DFT results

| Compound | Symmetry | Case | Functional | Remark | Result |
|---|---|---|---|---|---|
| Ge | Fd-3m | In on Ge's site at the 90° Shockley partial, Burgers vector 1/6⟨112⟩, line along ⟨110⟩, glide plane (111), core structure: glide set, with the double-period reconstruction, one defect per 16.1 Å of line | HSE06 on r²SCAN geometries | the same calculation in r2SCAN missed its lab check in Si; an electronic state is unsure | defect–dislocation binding energy at E_F = E_V + 0.04 eV, positive for attraction 0.63 eV; defect–dislocation binding energy at E_F = E_V + 0.61 eV, positive for attraction 0.63 eV |
| cubic Si | Fd-3m | S dopant on the Si lattice site at the positive (interstitial) Frank partial, Burgers vector 1/3⟨111⟩, line along ⟨110⟩, fault plane (111), core structure: 5/7 ring, with every atom fourfold, one defect per 15.4 Å of line | DFT (r2SCAN) | this method missed its lab check | E_b to the dislocation (E_b > 0 attractive), E_F at midgap, q_core = 0, q_bulk = +1 1.52 eV; segregation energy to the dislocation for charge state +1, sign chosen so that positive means attraction 1.49 eV; segregation energy to the dislocation for charge state 0, sign chosen so that positive means attraction 1.71 eV |
| cubic gallium arsenide (GaAs) | F-43m | substitutional Bi on the As site at the As core of a Lomer dislocation, Burgers vector 1/2⟨110⟩, line along ⟨110⟩, glide plane (001), core structure: 5/7 ring, one defect per 16.0 Å of line | dielectric-dependent r²SCAN hybrid on r²SCAN geometries | the same calculation in r2SCAN missed its lab check in Si; the crystal between the cell's cores is strongly sheared | segregation energy to the dislocation for charge state 0, sign chosen so that positive means attraction 0.60 eV |
| SiC | F-43m | interstitial F at the Si core of the 90° Shockley partial, Burgers vector 1/6⟨112⟩, line along ⟨110⟩, glide plane (111), core structure: glide set, with the double-period reconstruction, one defect per 12.3 Å of line | HSE06 on r²SCAN geometries | the same calculation in r2SCAN missed its lab check in Si | defect–dislocation binding energy at E_F = E_V + 0.64 eV, positive for attraction 4.15 eV; defect–dislocation binding energy at E_F = E_V + 2.23 eV, positive for attraction 2.34 eV |